Calculated properties

Ca2Pd2Sn (C2/c), (010) surface by DFT-r2SCAN -> work function φ 3.47 eV
rhombohedral Zn<sub>2</sub>GeO<sub>4</sub> by DFT-r2SCAN -> mass density 4.75 g/cm³, energy relative to competing phases 15 meV atom⁻¹, cohesive energy 4.31 eV per atom; vs experiment: density 4.82 g/cm³ (hexagonal)
(0001) LiYS<sub>2</sub> surface (R-3m) by DFT-r2SCAN -> VBM depth below vacuum 5.00 eV
MgHfN<sub>2</sub> (I4<sub>1</sub>/amd) by r2SCAN with the gap of HSE06, with independent particles -> max. principal optical refractive index extrapolated to zero photon energy 2.63, single-oscillator energy E<sub>0</sub> 6.1 eV
(1 1 2) Zr<sub>6</sub>ReOs<sub>2</sub> surface (I4/mcm) by DFT-r2SCAN -> work function φ 3.77 eV
Ge4Se3S (P-1) by r2SCAN+D4 -> computed E<sub>P</sub> at the smallest direct gap 0.22 eV
CaSnTe<sub>2</sub> (Pm) by HSE06, on the structure from r2SCAN+rVV10 -> HSE06 electronic dielectric constant 18.52
Cu3Co2GaO6 (R-3c), temperature: 300 by Boltzmann equation in PET-MAD, on a structure that the potential relaxed and DFT didn't -> directionally averaged lattice contribution to the thermal conductivity at room temperature (MLFF + BTE) 36.65 W/(m K), κ<sub>ph</sub> at room temperature along the most thermally conductive direction, from the BTE using a machine learning potential (MLP) 41.75 W/(m K), lattice thermal conductivity along the least conductive direction at room temperature (BTE, machine-learned potential) 34.10 W/(m K), κ<sub>L</sub> anisotropy (max/min) at room temperature from the phonon BTE with an ML potential 1.22, direction-averaged LTC in the isotopically pure limit at room temperature (MLP-based phonon BTE) 37.55 W/(m K), mode-averaged relative phonon linewidth ⟨Γ/ω⟩ (MLFF + BTE, 300 K) 1.36 %
(1 0 1) MgBe<sub>4</sub>S<sub>5</sub> surface (P2<sub>1</sub>) by r2SCAN+rVV10 -> E<sub>surf</sub> 0.73 J/m²
(SF<sub>3</sub>)(BF<sub>4</sub>) (Pnma), element: S by BSE on r2SCAN -> redshift of the first sulfur K-edge peak from the conduction band onset by the Bethe-Salpeter equation 7.6 eV, linear dichroism in S K-edge XAS 2.02 Mb
YZr<sub>6</sub>N<sub>8</sub> (Fm-3m) by DFT-r2SCAN -> average volume per atom 12.8 A^3/atom
Be<sub>2</sub>PdSe<sub>3</sub> (P4<sub>2</sub>/mmc) by DFT-r2SCAN -> magnetic moment 0.00 μ_B/atom
Mo<sub>8</sub>O<sub>15</sub>N (P1) by DFT-r2SCAN -> magnetic moment 0.00 μ_B/atom
Ge<sub>5</sub>P<sub>12</sub>S<sub>5</sub> (Pm) by DFT-HSE06 -> computed E<sub>g</sub> (direct) 0.98 eV
LuHfN<sub>2</sub> (I4<sub>1</sub>/amd) by DFT-PBEsol -> magnetic moment 0.00 μ_B/atom
Al<sub>6</sub>WO<sub>12</sub> (P1) by Boltzmann equation in r2SCAN -> proportion of κ<sub>L</sub> due to wave-like phonon tunnelling at room temperature (Boltzmann equation, r2SCAN) 6.09 %, κ<sub>L</sub> anisotropy (max/min) at room temperature from the r²SCAN phonon BTE 1.33, lowest directional κ<sub>L</sub> at room temperature (r2SCAN) 7.40 W/(m K), mean fractional phonon linewidth at room temperature from r²SCAN Boltzmann transport calculations 1.19 %, lattice thermal conductivity (κ<sub>xx</sub> + κ<sub>yy</sub> + κ<sub>zz</sub>)/3 at room temperature (r2SCAN, BTE) 8.96 W/(m K)